Computed values

FeTl₂GeTe₄ (#121), (100) surface, 4.1 Å film
functional: DFT-PBEsol
maximum local spin moment: 3.172 μB